First-principles data

R-3m KNdTe2(0001) on Cmme Pb2OClF(111) by r2SCAN+rVV10 → work of separation (WoS) 0.716 J/m2, shortest interfacial contact distance 2.45 Å, interfacial dipole -2.02 eV
monoclinic MoO2(10-1)/orthorhombic ZrSi(001) by r2SCAN+rVV10 → work of separation (WoS) 2.53 J/m2, shortest interfacial contact distance 1.96 Å, work function difference (MoO2 minus ZrSi) 1.18 eV